First-principles data

| Crystal | Case | Method | Remark | Result |
|---|---|---|---|---|
| a-InGaZnO (In:Ga:Zn = 2:1:2) | In atom (bonded to 5 O; 3.21 Å from the defect) at interstitial H (charge +1; as a hydroxyl; nearest metals Zn at 2.5 Å, In at 2.6 Å, In at 2.7 Å, Zn at 2.9 Å and In at 3.1 Å) | HSE06 on r2SCAN geometries | such values missed their lab check, which had only other elements; a learned potential made the glass | quadrupole coupling C_Q of ¹¹⁵In 260 MHz |
| B adatom on Rh(100) | - | transition-state theory on PBEsol with r2SCAN+rVV10's prefactor | the same calculation in r2SCAN+rVV10 missed its lab check on barriers; the saddle lies beneath the surface | rate per path of hopping in the easiest direction (25 °C) 9.3e-11 s⁻¹; rate per path of hopping in the easiest direction (100 °C) 4.4e-06 s⁻¹; rate per path of hopping in the easiest direction (250 °C) 0.97 s⁻¹; rate per path of hopping in the easiest direction (400 °C) 890 s⁻¹ |